DFT results

silicon-I, pair made of a S substitutional and the H interstitial, spin-polarized, total moment 0 μB at charge state +1 and 1 μB at charge state 0 by r2SCAN + one-dimensional multiphonon theory with HSE06 coupling (remark: depends on the cell's size; from an extrapolated curve; near or past the s-wave limit, so it only shows fast capture; such values missed their lab check badly, and real capture can be far faster) => electron-capture cross section of the +1 charge state at room temperature, direct multiphonon process 1.5e-13 cm²
monoclinic hafnium oxide (P21/c, #14), Cd atom occupying a Hf lattice site, spin-polarized, total moment 1 μB at charge state +1 and 0 μB at charge state 0 by r2SCAN + one-dimensional multiphonon theory with HSE06 coupling (remark: the same atoms are lower as another defect; the host also self-traps holes; from an extrapolated curve; near or past the s-wave limit, so it only shows fast capture; such values missed their lab check badly, and real capture can be far faster) => direct multiphonon-emission cross section for valence-band hole capture at room temperature, q = 0 2.3e-16 cm²
4H-SiC (P63mc), W on Si's site, on the quasi-cubic site of Si, net spin 0 μB at charge +2 and 1 μB at charge +1 by r2SCAN + one-dimensional multiphonon theory with HSE06 coupling (remark: other routes probably dominate; such values missed their lab check badly, and real capture can be far faster) => direct multiphonon-emission cross section for valence-band hole capture at room temperature, q = +1 1.7e-20 cm²
wurtzite gallium nitride, Ag atom occupying a Ga lattice site, spin-polarized, total moment 3 μB at charge state +1 and 2 μB at charge state 0 by r2SCAN + one-dimensional multiphonon theory with HSE06 coupling (remark: such values missed their lab check badly, and real capture can be far faster) => direct multiphonon-emission cross section for valence-band hole capture at room temperature, q = 0 1.4e-14 cm²
α-quartz silica, Au interstitial, overall spin moment 1 μB when the defect charge is 0, 0 μB when it is -1, metastable arrangement when it is -1 by HISS + one-dimensional multiphonon theory with HSE06 coupling (remark: one charge is never the lowest (negative U); such values missed their lab check badly, and real capture can be far faster) => electron-capture cross section of the 0 charge state at room temperature, direct multiphonon process 3.5e-18 cm²
beta-silicon nitride, Pb atom occupying a Si lattice site, spin-polarized, total moment 0 μB at charge state 0 and 1 μB at charge state -1 by DD-r2SCAN + one-dimensional multiphonon theory with HSE06 coupling (remark: one charge is never the lowest (negative U); such values missed their lab check badly, and real capture can be far faster) => electron-capture cross section of the 0 charge state at room temperature, direct multiphonon process 2e-20 cm²
m-zirconia, Os atom occupying a Zr lattice site, spin-polarized, total moment 1 μB at charge state +3 and 2 μB at charge state +2 by HISS + one-dimensional multiphonon theory with HSE06 coupling (remark: the host also self-traps holes; other routes probably dominate; the repulsion is overstated; such values missed their lab check badly, and real capture can be far faster) => direct multiphonon-emission cross section for valence-band hole capture at room temperature, q = +2 1.6e-21 cm²
monoclinic IGZO (P2/m, #10), pair made of an O vacancy and a Zn vacancy, ordered-cation cell, O site, neighbours 2 Ga + 2 Zn, d_avg = 1.99 Å, M = 0 μB (q = +2), M = 1 μB (q = +1), metastable at q = +1 by HSE06 + one-dimensional multiphonon theory (remark: one charge is never the lowest (negative U); from an extrapolated curve; other routes probably dominate; near or past the s-wave limit, so it only shows fast capture; such values missed their lab check badly, and real capture can be far faster) => electron-capture cross section of the +2 charge state at room temperature, direct multiphonon process 4.7e-16 cm², electron-capture cross section of the +2 charge state at 150 K, direct multiphonon process 7.3e-19 cm², electron-capture cross section of the +2 charge state at 450 K, direct multiphonon process 5.2e-15 cm², electron capture coefficient C_n at room temperature by direct multiphonon capture, initial charge state +2 1.1e-08 cm³/s, activation energy of the electron capture cross-section near 300 K, charge state +2 0.18 eV